Computed values

Crystal	Symmetry	System	Method	Remark	E_surf [J/m2]
CoFe3Pt4(110) surface	P4/mmm	t_film = 7.6 Å	HISS	doubtful: it includes the strain energy of another functional's geometry	1.9